a wurtzite AlN(0001) capacitor with short-circuited Al(111) electrodes (8 cation planes thick, fcc Al strained to fit the film, abrupt single-domain model, polarized from bottom to top, with one N vacancy in the layer of cation plane 5 from the bottom, one per 58 Å², neutral cell, planes counted from the interface that the polarization points away from) was studied in r2SCAN+rVV10 (remark: not checked against measurements; an electrode reconstructed), where its out-of-plane polar cation-anion offset in cation plane 7 equals 0.63 Å and its out-of-plane polar cation-anion offset in cation plane 8 equals 0.66 Å.